DFT results

| Compound | Space group | Case | Functional | Remark | Lanthanum-139 principal hyperfine constant closest to zero [MHz] | Middle eigenvalue of the ¹³⁹La hyperfine interaction tensor (ordered by absolute value) [MHz] | Largest-magnitude principal value of the HFC tensor A(¹³⁹La) [MHz] |
|---|---|---|---|---|---|---|---|
| hexagonal La2O3 | P-3m1 | Co on La's site, charge +1, spin 5/2, about C3v symmetry, nucleus: La with 7 O at 2.32 to 2.72 Å, 3.35 Å from the atom with the most spin, mean of 3 alike | HSE06 | hardly checked against measurements for such a metal; the isotropic part lacks core polarization | 5.71 | 6.16 | 11.7 |